Calculations on Cl hopping between interstitial positions in wolfram (W) in Im-3m (highest saddle point along the three-dimensional migration path, Cl with 5 W in its first coordination shell) with DFT (r2SCAN) yield a nearest Cl–W separation of 2.13 angstrom, a d(Cl–nearest ideal W site) of 1.66 angstrom and a Cl hop length of 1.12 angstrom.